Calculated properties

## otherwise bare Ge(001)-(2×1), reaction SiH2CH3* → SiH(CH3)* + H* (decomposition of an adsorbed fragment; the group's H moves to a surface Ge atom that is bonded to its site, and its Si atom bonds to a surface Ge atom that is bonded to its site) at neighbouring atoms of two dimers in one row (Ge-SiH2CH3 and Ge-H), 2.56 nm² cell
r²SCAN+rVV10 results
remark: not checked against measurements; a state with two lone dangling bonds may have a lower, spin-polarized form; the reference surface relaxed to a lower form
reaction energy ΔE: 0.16 eV

## reaction Al(iPr-amd)* → Al* + iPr-amd* on Al/Cu-terminated η2-CuAl(001) (axes b < c < a), iPr-amd: N,N'-diisopropylacetamidinate
optB88-vdW//rev-vdW-DF2 results
remark: this method puts whole depositions too far uphill
ΔE$_{r}$ (each adsorbed species calculated separately): -0.51 eV

## cleavage of iodine from surface-bound SiI$_{2}$, with SiI and I both staying adsorbed, on Mo$_{5}$Si$_{3}$(110) terminated by silicon
RPBE//rev-vdW-DF2 results
remark: not checked against measurements
ΔE$_{r}$ (each adsorbed species calculated separately): -0.59 eV

## AlCl$_{2}$* → AlCl* + Cl* on Al/Ru-terminated RuAl(110)
RPBE//rev-vdW-DF2 results
remark: this method puts whole depositions too far uphill
ΔE$_{r}$ (each adsorbed species calculated separately): -0.07 eV

## the reaction Si2H6* + F* → SiH3SiH2* + HF* on Si-terminated PtSi(011) (axes b < a < c) precovered with 5.1 F per nm², 1.58 nm² cell
rev-vdW-DF2 results
remark: not checked against measurements; it may split as it lands; the surface itself rearranges
ΔE$_{r}$ (each adsorbed species calculated separately): 0.54 eV

## reaction Zr(cyclo[CCHCHCHCH])Cl3* → ZrCl3* + cyclo[CCHCHCHCH]* on Al-terminated D023-ZrAl3(110)
rev-vdW-DF2 results
remark: this method puts whole depositions too far uphill
ΔE$_{r}$ (each adsorbed species calculated separately): 1.02 eV

## the reaction Si2H6* → SiH3SiH2* + H* on Si-terminated Mo3Si(110) precovered with 8.9 Si per nm², 1.35 nm² cell
rev-vdW-DF2 results
remark: not checked against measurements
ΔE$_{r}$ (each adsorbed species calculated separately): -0.92 eV

## breakup of surface-bound CCHCHC(C)C into adsorbed CCHCHCC and a C adatom on the (211) face of iridium already carrying 3.7 oxygen atoms per square nanometer, 1.09 nm² cell
rev-vdW-DF2 results
remark: not checked against measurements
ΔE$_{r}$ (each adsorbed species calculated separately): -0.14 eV